A single gallium impurity atom in SrNiGe3 (space group No. 107) was studied in r2SCAN (remark: it replaces Ge; with a chemical potential of -0.12 eV for the replaced atom), where its heat of solution from its element equals -0.21 eV.
A single yttrium impurity atom in bcc Cr was studied in r2SCAN (remark: it replaces Cr), where its heat of solution from its element equals 3.06 eV, its heat of solution at saturation equals 3.06 eV, its change of volume equals 23.4 Å³ per solute atom and its solute moment equals 0.1 μB.
Within r2SCAN, a dilute Bi solute in η2-CuAl (space group C2/m) (remark: it replaces Al; with a chemical potential of -0.26 eV for the replaced atom) is found to have a heat of solution from its element of 1.85 eV.
A single gallium impurity atom in ThSi2-type YSi2 was studied in r2SCAN (remark: it replaces Si; with a chemical potential of 0.0 eV for the replaced atom), where its heat of solution from its element equals -0.41 eV.